Formula & Space group & Case & Method & Result \\
\hline
La3Co2Sn7 & P2/m & Pt_Co center, 1 out of 4 & HSE06 & density of states within about 0.4 eV of the Fermi level 0.438 states/eV per atom \\
Nb3Te4 & P6_3/m & Mo_Nb center, 1 out of 12 & BLYP & density of states within about 0.4 eV of the Fermi level 0.454 states/eV per atom \\
MnPdNi6 & P-6m2 & - & OFR2 & density of states within about 0.4 eV of the Fermi level 1.179 states/eV per atom; spin polarisation near the Fermi level -53.88 %; largest spin moment on one atom 3.550 μB \\
AgSnBi & F-43m & Au_Ag center, Au doping level: 12.5% & vdW-DF3-opt2 & density of states within about 0.4 eV of the Fermi level 0.413 states/eV per atom \\